Computed values

Crystal, Space group, Theory, Formation energy [eV per atom]
ScNbNi4Al2, P-6m2, PBEsol, -0.54